Calculated properties

[r2SCAN+U] BaLa2TiO5 (Immm): Ti–O nearest-neighbor distance = 2.01 Å, La–O nearest-neighbor distance = 2.43 Å, Ba–O nearest-neighbor distance = 3.00 Å
[r2SCAN] triclinic RbPdH₂F₈ (P-1): intralayer hole effective mass = 7.6 m₀, m*_DOS,h = 7.5 m₀, effective density of states at the valence band edge at 300 K = 5.1e+20 cm⁻³, splitting between the top valence band and the next same-spin band = 0.01 eV, absolute energy difference between the majority- and minority-spin VBMs = 0.16 eV